Simulation summary

Within DFT-PBE, AlSbO4 (Cmmm) is found to have a ΔEf of -2.02 eV atom⁻¹.
Within DFT (r2SCAN), the (110) surface of YCd3 (Fm-3m) is found to have a surface energy γ of 0.87 J/m^2.